| Compound | System | Functional | Remark | Result |
|---|---|---|---|---|
| gas-phase dissociative electron attachment e⁻ + AuMe(CNMe) → Au(CNMe)⁻ (as loosely held pieces) + CH3 | CNMe: methyl isocyanide | PBE0-D3(BJ)//ωB97X-D3(BJ) | not checked against measurements | thermochemical onset at 0 K 1.89 eV |
| Y_Mo defect in a free-standing 2H-MoTe2 monolayer | - | dielectric-dependent range-separated hybrid r²SCAN | a charge is only barely stable; such values missed their lab check | charge-state transition level (1+/0) referenced to the VBM 0.07 eV; charge-state transition level (1+/0) under the CBM 1.83 eV; vacuum-referenced (+1/0) charge transition level -5.33 eV |
| reaction Ru(dmbd)(CO)3* → Ru(CO)3* + dmbd* on Al-terminated RuAl(100) | dmbd: 2,3-dimethylbutadiene | r²SCAN+rVV10//rev-vdW-DF2 | the same calculation in rev-vdW-DF2 missed its lab check; DFT didn't follow the whole path | Ea from the adsorbed reactant 0.41 eV; energy of the activated complex relative to the reactant in the gas phase -0.82 eV |
| O-O dimer formed by self-trapped holes (peroxide, defect charge +2) in a-In2O3 | residing within a few Å of oxygen at the upper edge of the valence band, initially bound to indium at 2.06, 2.12 and 2.35 Å, EF at the bottom of the conduction band, relative to the film without defects | r2SCAN | a learned potential made the glass; not checked against measurements, and a related check on crystals missed; one site in one model | E_f (q = +2) 1.40 eV |